{"compound": "Cd2SSe", "space_group": "I-42d", "method": "DFT (PBEsol)", "average volume per atom [Å³ per atom]": 26.3}
{"compound": "HfTa2Nb3N6", "space_group": "P-6m2", "system": "O substituting for N (next to 6 Nb), 1 in 24", "method": "r2SCAN meta-GGA", "cell length a [angstrom]": 2.983, "c-axis length [angstrom]": 16.80, "average distance from the dopant site to its 6 nearest neighbors [angstrom]": 2.251, "volume change per atom [%]": 0.161}
{"compound": "α-PbO2-type SnO2", "space_group": "Pbcn", "system": "Cu substituting for Sn, 1 in 16", "method": "r2SCAN meta-GGA", "net μ_spin per cell [μB]": 1, "largest local spin magnetic moment μ_spin [μB]": 0.529}
{"compound": "AgAu23Nb8", "space_group": "I4mm, no. 107", "method": "r2SCAN meta-GGA", "cell length a [angstrom]": 8.228, "c-axis length [angstrom]": 16.52}
{"compound": "Bi3SbSc2Te9", "space_group": "Cm, no. 8", "system": "zirconium atom occupying a bismuth lattice site (Zr_{Bi}) (site 1 of 3), 11.1% Zr substitution", "method": "rVV10", "net μ_spin per cell [μB]": 1, "largest local spin magnetic moment μ_spin [μB]": 0.464}
{"compound": "Al3GaInN5", "space_group": "Imm2, no. 44", "system": "neutral aluminum vacancy (V_{Al}) (site 2 of 3), 50-atom cell, chemical potentials of the pure elements", "method": "DFT (PBEsol)", "ΔEf [eV]": 9.25}
{"compound": "Co7Nb3Ta3", "space_group": "R3m, no. 160", "method": "rev-vdW-DF2", "electronic DOS in a window of about ±0.4 eV centered on the Fermi energy [states/eV per atom]": 1.214}
{"compound": "Ga3SSeTe", "system": "aluminum atom occupying a gallium lattice site (Al_{Ga}) (next to 1 Ga, 1 S and 2 Te) in a sheet, 16.7% Al substitution", "method": "DFT (PBEsol)", "remark": "doubtful", "IP [eV]": 5.24}
{"compound": "BaPtZn(11-20) slab", "space_group": "P-6m2, no. 187", "system": "17.5-Å-thick slab", "method": "r2SCAN meta-GGA", "workfunction [eV]": 2.75}
{"compound": "MoW8(110) slab", "space_group": "I4/mmm, no. 139", "system": "20.0-Å-thick slab", "method": "rev-vdW-DF2", "electronic DOS in a window of about ±0.2 eV centered on the Fermi energy [states/eV per atom]": 0.586}
{"compound": "Zn5S2SeTe2", "space_group": "I-4m2", "method": "r2SCAN+rVV10", "formation energy from the elements [eV atom⁻¹]": -0.74}
{"compound": "MoTa2W", "space_group": "Fm-3m, no. 225", "method": "r2SCAN meta-GGA", "electronic DOS in a window of about ±0.4 eV centered on the Fermi energy [states/eV per atom]": 0.733}
{"compound": "Ba2OsHO6", "space_group": "Cm", "method": "HSEsol", "remark": "not the ground state", "calculated energy of the lowest unoccupied state relative to the highest occupied state [eV]": 1.308, "largest local spin magnetic moment μ_spin [μB]": 0.450}
{"compound": "F8GeSnZr", "space_group": "Cm, no. 8", "method": "SevenNet-0 (machine-learned potential)", "remark": "doubtful: it includes the strain energy of another functional's geometry", "formation energy from the elements [eV atom⁻¹]": -2.84}
{"compound": "InNb2", "space_group": "I4/mmm, no. 139", "system": "neutral antisite indium on the niobium sublattice (In_{Nb}), 27-atom supercell", "method": "DFT (PBEsol)", "electronic DOS in a window of about ±0.4 eV centered on the Fermi energy [states/eV per atom]": 0.819}
{"compound": "CaLa2In9", "space_group": "P4/mmm", "system": "neutral In vacancy (site 4 of 4), 24-atom cell, from the pure elements", "method": "HSE06 hybrid DFT", "remark": "doubtful: it includes the strain energy of another functional's geometry", "ΔEf [eV]": 1.11}
{"compound": "Ru7Ta6", "space_group": "R-3m, no. 166", "system": "neutral ruthenium vacancy (V_{Ru}) (6-fold site), supercell of 52 atoms, under tantalum-rich conditions", "method": "r2SCAN+SOC", "remark": "doubtful: it includes the strain energy of another functional's geometry", "ΔEf [eV]": 1.59}
{"compound": "ClCoF", "space_group": "P21/m, no. 11", "system": "two-dimensional crystal, 2-layer stack", "method": "LDA+U", "magnetic moment [μ_B/atom]": 1.00}
{"compound": "Al2MgS4", "space_group": "I-42m, no. 121", "method": "HSE06 hybrid DFT", "bulk modulus [GPa]": 46}
{"compound": "In7P2Sb5", "space_group": "P1, no. 1", "system": "sulfur atom occupying an antimony lattice site (S_{Sb}) (site 5 of 5), 1/10 substitution", "method": "DFT (PBEsol)", "remark": "doubtful", "substitution energy E_sub [eV]": -0.36}
{"compound": "double perovskite Ba2CdO6Te(110) slab", "system": "11.8-Å-thick slab", "method": "DFT (PBEsol)", "surface energy [J/m^2]": 0.98}
{"compound": "AgNbRb2S4(010) slab", "space_group": "Fddd, no. 70", "system": "6.8-Å-thick slab", "method": "HISS+SOC", "calculated band gap Eg [eV]": 3.41}
{"compound": "CdIn4MgO8", "space_group": "R3m, no. 160", "system": "neutral antisite magnesium on the indium sublattice (Mg_{In}) (6-fold site), 28-atom supercell", "method": "vdW-DF2", "remark": "doubtful: a missing or small moment may come from starting with too little spin, or none", "net μ_spin per cell [μB]": 0.000, "largest local spin magnetic moment μ_spin [μB]": 0.000}
{"compound": "MgS7TeZn7", "space_group": "P1, no. 1", "system": "indium atom occupying a zinc lattice site (In_{Zn}) (site 3 of 7), 1/14 substitution", "method": "r2SCAN meta-GGA", "cell length a [angstrom]": 3.905, "cell parameter along the b axis [angstrom]": 7.638, "c-axis length [angstrom]": 12.10, "average distance from the dopant site to its 4 nearest neighbors [angstrom]": 2.698, "volume change per atom [%]": 2.257}